DFT results

When the transition state of the gas-phase reaction Hf(MeCp)2(CH3)2 + SiF(OH)(OSiH3)2 → Hf(OSiF(OSiH3)2)(MeCp)2(CH3) + CH4 (singlet path; second reactant: a molecular model of a silanol beside a fluoride; surface modeled: silica) is calculated with ωB97X-D3(BJ), the H-C distance (forming bond) is 1.60 Å and the H-C Mayer bond order (forming bond) is 0.24.
When GaN(0001) with every outermost Ga singly capped (NH2:NH3 = 3:1), after adsorptive uptake of 5.7 HF nm⁻² (A = 1.05 nm² per surface cell) is calculated with r2SCAN+rVV10 (remark: the polar slab has an unscreened field), the mean Bader charge (added F bonded to 1 Ga) is -0.78 e and the mean F-Ga bond length (added F bonded to 1 Ga) is 1.813 Å.